Simulation summary

CF3C(O)2CHC(CF3)O* → hfac* + O* reaction on the (100) facet of Ir, hfac: hexafluoroacetylacetonate | harmonic transition-state theory on optB88-vdW//rev-vdW-DF2 (remark: the same calculation in rev-vdW-DF2 missed its lab check on barriers) | log10 k_fwd (s⁻¹) at 200 °C: 9.5 | log10 k_fwd (s⁻¹) at 300 °C: 10.0 | log10 k_fwd (s⁻¹) at 400 °C: 10.4 | log₁₀(k_−1/s⁻¹), reverse step, per site with θ = 1 for each reacting adsorbate, T = 300 °C: 3.7